Computed values

ScMgPS [Pnma, No. 62]
functional: r2SCAN+rVV10
ρ: 2.95 g/cm³
energy relative to competing phases: 122 meV atom⁻¹
cohesive energy: 4.75 eV per atom

MoCrB4 [P3m1, No. 156]
functional: r²SCAN
ρ: 6.23 g/cm³
energy relative to competing phases: 11 meV atom⁻¹
cohesive energy: 6.04 eV per atom
N(EF): 0.22 per eV per atom

LiAgSn2F10·2H2O [P1, No. 1]
functional: r²SCAN
ρ: 4.19 g/cm³
energy relative to competing phases: 20 meV atom⁻¹
cohesive energy: 3.85 eV per atom

BaZr(BO3)2 (barium zirconium borate) [R-3c, No. 167]
functional: r²SCAN
ρ: 4.37 g/cm³
energy relative to competing phases: -29 meV atom⁻¹
cohesive energy: 6.87 eV per atom

BiTi2O5 [P4/mmm, No. 123]
functional: r2SCAN+U+rVV10
ρ: 5.57 g/cm³
energy relative to competing phases: 270 meV atom⁻¹
N(EF): 0.41 per eV per atom

HfO(NO3)2 (hafnyl nitrate) [I-4, No. 82]
functional: r2SCAN+rVV10
ρ: 3.79 g/cm³
energy relative to competing phases: 78 meV atom⁻¹
cohesive energy: 4.87 eV per atom

CaNi [R-3m]
functional: r²SCAN
ρ: 3.32 g/cm³
cohesive energy: 3.48 eV per atom
N(EF): 0.647 per eV per atom

AgScO2 [R-3m]
functional: r²SCAN
ρ: 6.12 g/cm³
energy relative to competing phases: 116 meV atom⁻¹
cohesive energy: 5.53 eV per atom

(NO2)Zr6(SO4)5F15 [P1], no spin
functional: r²SCAN
ρ: 2.71 g/cm³
cohesive energy: 5.20 eV per atom

CuPdTe3 [P-3m1, No. 164]
functional: r2SCAN+rVV10
ρ: 7.34 g/cm³
energy relative to competing phases: 15 meV atom⁻¹
cohesive energy: 3.44 eV per atom
N(EF): 0.63 per eV per atom

In2B [P21/m, No. 11]
functional: r²SCAN
ρ: 6.50 g/cm³
cohesive energy: 3.59 eV per atom
N(EF): 0.31 per eV per atom

BaCaAu2As2 [Pnnm, No. 58]
functional: r²SCAN
ρ: 7.95 g/cm³
energy relative to competing phases: 38 meV atom⁻¹
cohesive energy: 3.79 eV per atom
N(EF): 0.04 per eV per atom